DFT (PBEsol) gives Ti2CN (space group Pmmn) an a-axis lattice constant of 3.004 Å, a b-axis lattice constant of 4.245 Å, a lattice constant c of 6.022 Å, a ρ_calc of 5.266 g/cm^3, a nearest-neighbor distance averaged over all atoms of 2.113 Å and a minimum first-shell distance around N of 2.123 Å. PET-OMat-S (machine-learned potential) gives defect pyrochlore CsW2O6 ((001) in-plane biaxial strain of -1%) an E_strained − E_unstrained of 2.347 meV per atom and a mean in-plane stress (negative in compression) of -2.360 GPa. SevenNet-0+D3(BJ) (machine-learned potential) gives lanthanum lutetium oxide (space group P3m1) a lowest q = 0 optical phonon frequency ν_opt (minus sign if imaginary) of 92.32 cm-1. DFT (LDA) predicts that C1 N3 Zr4 (space group Cmmm) (-1% uniaxial strain parallel to [001]) has a V/N of 12 Å³ per atom.